DFT results

crystal & symmetry & case & theory & remark & result \\
\hline
orthorhombic CaMg$_2$PdPt & Cmcm & - & MVS & doubtful & mean density of states in a window of roughly ±0.2 eV centred on E$_F$ 0.307 states/eV per atom \\
tetragonal MgLaZn$_2$Ga & I$\bar{4}$m2 & - & DFT (PBEsol) & - & elastic constant C$_{33}$ 100.7 GPa; elastic constant C$_{44}$ 49.31 GPa; intraband plasma frequency ω$_p$ (isotropic average) 4.345 eV; Drude plasma frequency for light polarized in the basal plane 4.297 eV; intraband plasma frequency ω$_p$ (E ∥ c) 4.439 eV; orientationally averaged ρλ figure of merit 14.72 10⁻¹⁶ Ω m² \\
tetragonal Nb$_2$Pt & I4/mcm & -0.8% biaxial strain in the (001) plane & hybrid DFT (HSE06) & - & lowest Γ-point phonon frequency excluding acoustic modes (imaginary reported as negative) 99.07 1/cm \\
hexagonal Y$_4$C$_2$SbP & P$\bar{6}$m2 & - & DFT (r2SCAN) & - & average volume per atom 21 A^3/atom \\
CdIn2SiAs4 & I-42m & - & HISS+SOC & - & calculated E$_{gap}$ 1.3 eV \\
monoclinic PdCu$_2$ & C2/m & - & hybrid DFT (HSE06) & - & average volume per atom 13 A^3/atom \\
cubic AlTaO$_4$ & F$\bar{4}$3m & - & DFT (r2SCAN) & - & ΔH$_f$ -3.1 eV per atom \\
hexagonal Ti$_3$Co$_2$Ir$_3$ & P$\bar{6}$2m & -3.6% uniaxial strain along [0001] & DFT (r2SCAN) & - & lowest Γ-point phonon frequency excluding acoustic modes (imaginary reported as negative) 87.47 1/cm \\
RhCo4 & R-3m & - & DFT-LDA & doubtful: it includes the strain energy of another functional's geometry & ΔH$_f$ 0.1 eV per atom \\
orthorhombic In$_3$AlAs$_3$Sb & Pmm2 & - & DFT (PBEsol) & without LO-TO splitting & highest optical phonon frequency at Γ 331 1/cm \\
rhombohedral Ba$_2$BiSbO$_6$ & R$\bar{3}$ & on the lattice of Sr2BiSbO6 & PBEsol+U+D3(BJ) & without LO-TO splitting & highest optical phonon frequency at Γ 726 1/cm \\
orthorhombic SrCa$_2$Te$_3$ & Immm & - & MS0 & - & calculated E$_{gap}$ 2.2 eV \\
tetragonal Mg$_2$HfRh$_4$In & P4/mmm & - & hybrid DFT (HSE06) & doubtful: the average over energy may be far from the value at the Fermi level itself, and can even change the other way & mean density of states in a window of roughly ±0.2 eV centred on E$_F$ 0.154 states/eV per atom \\
cubic AlNbO$_4$ & F$\bar{4}$3m & - & DFT-LDA & - & calculated minimum direct band gap 5.052 eV \\
orthorhombic BaSrAu$_2$Ga$_2$Sn$_4$ & Amm2 & - & DFT (r2SCAN) & - & crystal density 7.944 g/cm3; average distance from each atom to its closest neighbor 2.853 Å; cell parameter a 6.779 Å; b-axis lattice constant 6.759 Å; lattice parameter c 11.25 Å; average nearest-neighbor distance at the 5-coordinate Au site 2.765 Å \\
orthorhombic Co$_3$In$_2$Ge & Cmmm & - & DFT (PBEsol) & - & bulk modulus 153 GPa \\